Simulation summary

formula	system	functional	remark	result
H-terminated Ge(100)-(2×1) with one H per dimer atom	reaction Ge-H* + MoO2Cl2 → Ge-MoO2Cl* + HCl (ligand exchange on a hydrogen-ended surface), periodic surface cell, 1.28 nm²	r2SCAN+rVV10	-	zero-point correction to the activation barrier (from the adsorbed state) -0.09 eV; zero-point correction to the transition-state energy (relative to the separated reactants) -0.07 eV; zero-point correction to the adsorption energy before reaction 0.02 eV; zero-point correction to the reaction energy (from the separated reactants to the separated products) -0.04 eV
aqueous cleavage of the Ge-S bond of Ge(OH)3-SGeH3 (a cluster model of sulfur-passivated germanium) by OH⁻	microsolvated by 3 extra waters, 1 mol/L etchant, associative route	r2SCAN-D4/SMD//B3LYP-D4	this method missed its lab check	Gibbs energy barrier at 25 °C (largest rise from the reactants or any minimum reached first) 43.7 kJ/mol; log10 of the Eyring rate per bond in s⁻¹ (25 °C, 1 mol/L of etchant) 5.1